Computed values

Calculations on a Ta-on-In substitution in indium mononitride (in the q = +2 charge state) with DFT (r2SCAN) yield a distance of the tantalum atom from its nominal lattice position of 0.00 angstrom.